We ran r2SCAN+rVV10 on the etch step (*NH)3SiF + H2O(g) → (*NH)2SiF(OH) + *NH2 (H2O breaking the Si-N back bond; NH in place of three of the site's O neighbours) on α-cristobalite SiO2(101) with 4.9 single silanols per nm² (1.63 nm² cell) and found that its new Si–O bond length in the product is 1.65 Å and its new N–H bond length in the product is 1.01 Å.